| Compound | Symmetry | Theory | Result |
|---|---|---|---|
| SrCa2GeI2 | No. 12 | r2SCAN+rVV10 | theoretical density 3.93 g cm⁻³; energy relative to the most stable decomposition products 35 meV/atom; crystal binding energy relative to isolated atoms 3.53 eV/atom |
| Cs5AgP2 | No. 194 | r2SCAN+rVV10 | net magnetic moment μ 0.00 μB/atom |
| CsTi2TaS6 | No. 188 | r2SCAN | formation energy per atom -1.53 eV/atom |
| CsKAuTeCl | No. 36 | r2SCAN | theoretical density 4.94 g cm⁻³; energy relative to the most stable decomposition products 47 meV/atom; crystal binding energy relative to isolated atoms 3.05 eV/atom; total density of states (TDOS) at E_F 0.01 per eV per atom |
| HgCdAl4Te8 | No. 5 | r2SCAN+rVV10 | net magnetic moment μ 0.00 μB/atom |
| TlCaReO5 | Cmcm | r2SCAN | K_0 26 GPa |
| In12GeSi12Se35 | No. 8 | r2SCAN+rVV10 | atomic volume 25.0 Å^3/atom |
| Cs2PtTe2S | No. 2 | HSE06 | theoretical E_g^dir 1.75 eV; bandgap calculated with spin–orbit coupling (SOC) 1.70 eV |